Crystal, Space group, Functional, Result
rhombohedral Pt₃Ru₂, #166, r2SCAN meta-GGA, mean Bader charge (Ru) 0.17 e; mean Bader charge (Pt) -0.11 e
monoclinic Sn₂La₄O, #11, r2SCAN meta-GGA, mean Bader charge (La) 1.32 e; mean Bader charge (Sn) -1.94 e; mean Bader charge (O) -1.38 e
tetragonal Ti₃Ac₂Cs₂O₁₀, #139, r2SCAN meta-GGA, mean Bader charge (Cs) 0.84 e; mean Bader charge (Ac) 2.29 e; mean Bader charge (Ti) 2.29 e; mean Bader charge (O) -1.32 e
monoclinic Zr₂GaTe₄, #12, r2SCAN+rVV10, mean Bader charge (Ga) 0.46 e; mean Bader charge (Zr) 1.70 e; mean Bader charge (Te) -0.96 e
monoclinic LaTlSiS₄, #4, r2SCAN+rVV10, mean Bader charge (Tl) 0.70 e; mean Bader charge (La) 1.95 e; mean Bader charge (Si) 2.70 e; mean Bader charge (S) -1.34 e
triclinic C₁₅H₁₆O₅, #2, r2SCAN+rVV10, mean Bader charge (C) 0.34 e; mean Bader charge (H) 0.06 e; mean Bader charge (O) -1.18 e
tetragonal CuCs₅PoO₂, #123, r2SCAN+rVV10, mean Bader charge (Cs) 0.74 e; mean Bader charge (Cu) 0.32 e; mean Bader charge (Po) -1.39 e; mean Bader charge (O) -1.33 e
monoclinic Gd₂CaB₁₀O₁₉, #5, r2SCAN meta-GGA, mean Bader charge (Ca) 1.65 e; mean Bader charge (Gd) 2.29 e; mean Bader charge (B) 2.43 e; mean Bader charge (O) -1.61 e